Computed values

compound, method, free energy of solute segregation to grain boundaries [eV], ΔE_seg (deepest site) [eV], volume increase per atom of solute in solid solution [Å³]
palladium in silver at 600 K, r2SCAN, -0.020, -0.025, -3.04
Pb in Cu at 500 K, r2SCAN, -0.897, -1.33, 14.3
calcium in nickel at 600 K, r2SCAN, -1.51, -1.68, 11.5
zinc in nickel at 600 K, r2SCAN, -0.206, -0.260, 1.91
ruthenium in nickel at 600 K, r2SCAN, -0.232, -0.385, 4.19
Os in Cu at 400 K, r2SCAN, -0.171, -0.255, 3.76
tin in copper at 650 K, r2SCAN, -0.601, -1.01, 10.6
zinc in copper at 600 K, r2SCAN, -0.132, -0.183, 1.91
hafnium in copper at 650 K, r2SCAN, -0.845, -1.05, 10.8
gallium in nickel at 600 K, r2SCAN, -0.233, -0.244, 2.24
boron in nickel at 600 K, r2SCAN, -1.61, -1.83, 8.06
tungsten in copper at 450 K, r2SCAN, -0.372, -0.516, 5.81
titanium in copper at 850 K, r2SCAN, -0.404, -0.527, 5.16
molybdenum in copper at 650 K, r2SCAN, -0.439, -0.563, 5.63
Ru in Ag at 750 K, r2SCAN, -0.059, -0.045, -2.79
germanium in silver at 800 K, r2SCAN, -0.226, -0.431, 0.09